diamond cubic Si, Al interstitial, N↑ − N↓ equivalent to 1 μB at q = +2 and 0 μB at q = +1 by DD-r2SCAN + one-dimensional multiphonon theory with HSE06 coupling (remark: other routes probably dominate; such values missed their lab check badly, and real capture can be far faster) => hole capture cross section by direct multiphonon emission at 300 K for the defect in charge state +1 6.3e-24 cm²
atomic P on the Al-terminated γ-TiAl(110) surface, indices of the four-atom cell, 1.5 P atoms/nm², most stable site by rev-vdW-DF2 (remark: this method missed its lab check on pure metals) => adsorption energy of P relative to gas-phase PH3 − 3/2 H2 (negative = exothermic) -1.51 eV
h-BN-like GaN with 33.3% In substitution on the cation sublattice, layers constrained to be planar, wz (0001) in-plane lattice, ε_∥ = -3%, 1 SQS, Ga32In16N48 by r2SCAN+rVV10 (remark: not checked against measurements) => a-axis length 3.197 Å, cell parameter c 6.054 Å
Si-O bond-breaking step in wet etching of SiO2 (modeled by the Si(OH)3-OSiH3 cluster) by liquid water, 4 additional explicit water molecules, pure water, associative mechanism by ωB97M-V/SMD//B3LYP-D4 (remark: this method missed its lab check) => ΔE_elec of the reactant complex vs. separated reactants -56.2 kJ/mol, ΔE_elec of TS1 (Si–O formation, 2 H transfers) vs. separated reactants 18.4 kJ/mol, first-intermediate (adduct) electronic energy relative to the free reactants 5.6 kJ/mol, electronic energy of TS2 (H transfer) relative to the separated reactants 12.4 kJ/mol, ΔE_elec of INT2 (adduct) vs. separated reactants 5.0 kJ/mol, E_elec(TS3, Si–O cleavage) − ΣE_elec(isolated reactants) 5.7 kJ/mol
bilayer of α-In2Se3-type In2S3 (fourfold side up) on α-In2Se3-type In2S3 (fourfold side down) sliding from AbBcA BaCcB to AbBcA CbAaC stacking, stacking sequence read from the bottom up, capital letters denote anions by rev-vdW-DF2 (remark: not checked against measurements; a layer's own planes slip at some shifts, so it may keep its form only by symmetry) => lattice constant a (taken from the isolated layer and kept fixed) 3.891 Å, change in electrostatic potential difference across the slab (vacuum above minus vacuum below) -21.7 mV, out-of-plane 2D switchable polarisation (magnitude of ΔP_z/2) 0.096 pC/m
isolated neutral F–V diatomic system, lowest-lying state found, central collision (b = 0), energy in the centre-of-mass frame by scalar-relativistic CCSD(T) (remark: not checked against measurements; less sure, as one determinant describes the pair poorly) => closest-approach distance at 3000 eV 0.2367 Å
(101) surface of α-cristobalite SiO2 bearing 2.4 trimethylsiloxy and 2.4 OH groups per square nanometer, N atom (in C4H12N2Sn, which has no bond to the surface; bonded to 2 C and Sn; one of 2 alike) of reacted Sn(NMe2)4 (split into C4H12N2Sn (with no bond to the surface), C2H6N (on Si) and C3H9N (with CH3 from the slab, with no bond to the surface)), coverage 0.61 × 10¹⁴ cm⁻² by PBEsol ΔSCF on r2SCAN+rVV10 geometries (remark: its lab check passed, but had no case like this; one of several forms of this termination; other products may be lower) => N 1s core ionization energy (relative to the vacuum level of the surface with no adsorbate, calibrated using one experimental peak) 402.02 eV
hydroxylated monoclinic HfO2(-111), with 2.3 terminal OH and 2.3 bridging OH per nm², band of the skeletal bend at W bonded to five F and two O (mixed with the Hf-F stretch of F bonded to Hf and W; the highest in wavenumber of 3 such; one mode per cell) at the reacting site after the step O-H* + WF6 → O-WF5* + HF, 1.3 nm² cell by DFT-PBEsol (remark: not checked against measurements; the product may have lower forms; rough, from few k-points) => sum of the two in-plane components of the infrared intensity per cell 25 km/mol
CuH + F channel of gas-phase CuHF dissociation by PBE0-D3(BJ)//ωB97X-D3(BJ) (remark: not checked against measurements) => bond dissociation energy at 0 K 3.32 eV
OH-terminated amorphous TiO2 (4.1 OH nm⁻²), tetrakis(dimethylamido)titanium adsorbed, 1.46 nm² supercell by r2SCAN+rVV10 (remark: one patch of a glass that a learned potential made) => adsorption-induced change in cell dipole moment, positive with the positive end outward 0.93 e Å, shift in the adsorption energy due to zero-point vibrations 0.25 eV, molar entropy of adsorption (harmonic) at 250 °C and 1 bar -313 J/(mol K)
Sn–O bond-breaking reaction with two HF in aqueous etching of SnO2, modeled by the Sn(OH)3-OSn(OH)3 cluster, microsolvated by 3 additional waters, etchant at 1 mol L⁻¹ with its components already associated, alternative to the lowest-energy path found, new group first adds to the metal by PBE0-D3(BJ)/SMD//B3LYP-D4 (remark: this method missed its lab check; the metal has fewer neighbors than in many solids, so may react far more easily than its film; the metal may hold too few waters; ωB97M-V's barriers on metals are below measured ones; forms with a further bridge, which can be much lower, were left out) => overall free-energy barrier ΔG‡ (25 °C, largest climb from the reactants or any earlier minimum) 67.3 kJ/mol
polar Pca2₁ phase of ZrO2 with 3.12 cat.% Ca and compensating vacancies on 1.56% of O sites, (111) layer biaxially strained by -2%, one Zr31CaO63 quasirandom cell, no configurational averaging by r2SCAN+rVV10 (remark: not checked against measurements) => computed energy band gap (counting any defect levels) 3.9 eV
HfSi (Pnma), (001) surface, outer planes as cut: Si/Hf/Hf/Si at depths of 0.0/0.1/1.4/1.5 Å, axes: 6.9 × 3.8 × 5.2 Å by RPBE//rev-vdW-DF2 (remark: not checked against measurements) => surface energy σ 2.1 J/m²
Re (single atom) / free-standing pristine 1L 1H-WS2 by r2SCAN+rVV10 (remark: not checked against measurements; a trap on the path costs more to leave; assumes that the spin changes freely) => barrier to cross the sheet from its landing position 2.15 eV
loss of neutral CF3 on electron ionization of gas-phase As(CF3) to leave As⁺ and 2 free electrons by B2GP-PLYP-D3(BJ)//ωB97X-D3(BJ) (remark: not checked against measurements; an atom's spin-orbit lowering may be too small) => thermodynamic threshold (T = 0 K) 11.94 eV
amorphous In-Ga-Zn oxide (In:Ga:Zn = 1:1:2), O atom (bonded to 2 In and 1 Zn at 1.85 to 2.13 Å), defect-free, quenched sample 2 by r2SCAN with semicore states (remark: such values missed their lab check; a learned potential made the glass) => C_Q(¹⁷O) 5.89 MHz
As1 Ga1 (F-43m), substitutional Ge on the Ga site at the (111) intrinsic stacking fault, in the q = +1 charge state by PBEsol on rescaled r2SCAN geometries (VASP) (remark: not checked against measurements; uncertain by about 0.005 eV from the potential step across the fault) => dopant segregation energy at the site closest to the fault plane, taken from the side of the polar fault with the lower dopant energy, negative values meaning segregation is favored -0.006 eV
amorphous Al2O3 with 7.2 OH per nm², N atom (bonded to 2 N) of intact adsorbed benzotriazole, coverage 0.90 per nm² by r2SCAN on r2SCAN+rVV10 geometries (remark: one small patch, and a learned potential made the glass; the surface is metastable, as it has a lower form) => net Bader charge of the nitrogen atom in the ground state -0.06 e, final-state Bader charge of N, including the core-hole charge -0.37 e, gain in QTAIM electron population of the adsorbate due to the core hole (exaggerates the charge transfer) 0.12
appearance of I⁺ from gaseous SiH3I under electron impact (co-products: SiH3 + 2 e⁻) by B2GP-PLYP-D3(BJ)//ωB97X-D3(BJ) (remark: not checked against measurements) => thermodynamic threshold (T = 0 K) 13.37 eV
amorphous Al2O3 on amorphous In3GaZn2O8, O atom (bonded to 2 Zn at 1.95 to 1.96 Å and 2 In at 2.10 to 2.31 Å; 1.7 Å into the amorphous In3GaZn2O8 from the interface) in a stack by r2SCAN ΔSCF on HSE06 geometries (remark: atoms' shifts narrowly missed their lab check; one small model of the interface) => ΔBE(O 1s) vs. the amorphous In3GaZn2O8 interior mean 0.58 eV
Ca-doped tetragonal (P42/nmc) Hf0.5Zr0.5O2 with Ca on 3.12% of cation sites and compensating vacancies on 1.56% of O sites, relaxed lattice parameters and positions (zero stress), one Zr16Hf15CaO63 SQS, no configurational averaging by DFT (LDA) (remark: the same calculation in r2SCAN+rVV10 missed its lab check) => mean static relative permittivity at constant strain 44.1, lowest principal static dielectric constant at constant strain 20.8, intermediate principal static dielectric constant (strain-clamped) 51.1, largest principal static dielectric constant at fixed strain 60.3
the gas-phase dissociation SiCl3(acac) → SiCl2(acac) + Cl, acac: acetylacetonato by ωB97M-V//ωB97X-D3(BJ) (remark: not checked against measurements) => bond dissociation energy at 0 K 2.94 eV
4H-SiC(0001)/Al2O3 interface structure, C atom (bonded to 3 Si at 1.86 to 1.88 Å and 1 Al at 2.12 Å; 2.9 Å from the defect's centre; 0.8 Å into the 4H-SiC from the interface at the C face (000-1) of 4H-SiC) at a C dangling bond (backed by three Si) (charge -1; 0.9 Å into the 4H-SiC from the interface at the C face (000-1) of 4H-SiC) in a stack by PBEsol ΔSCF on HSE06 geometries (remark: atoms' shifts narrowly missed their lab check; one small model of the interface) => ΔBE(C 1s) vs. the interior average of defect-free 4H-SiC -0.65 eV, C 1s core-level shift in the initial-state approximation, relative to the average for atoms inside the 4H-SiC in the absence of the defect -0.63 eV, C 1s final-state shift with respect to the mean line in the interior of pristine 4H-SiC -0.02 eV
gas-phase dissociative ionization e⁻ + GaH3(thf) → GaH2(thf) + H⁺ + 2 e⁻, thf: tetrahydrofuran by PBE0-D3(BJ)//ωB97X-D3(BJ) (remark: not checked against measurements) => thermodynamic threshold (T = 0 K) 17.03 eV